| Compound | Case | Theory | Remark | Reactant adsorption energy before reaction (negative means binding) [eV] | Reaction energy from the separated reactants to the product [eV] |
|---|---|---|---|---|---|
| (2×1)-reconstructed Si(100) with OH/H-capped dimers (one of each per dimer), every OH on the same side of the row | etch step (*Si)2(*SiH)Si(OH) + HF(g) → (*Si)2SiF(OH) + *SiH2 (HF breaking the Si-Si dimer bond), 1.18 nm² supercell | RPBE//r²SCAN+rVV10 | not checked against measurements | -0.44 | -0.83 |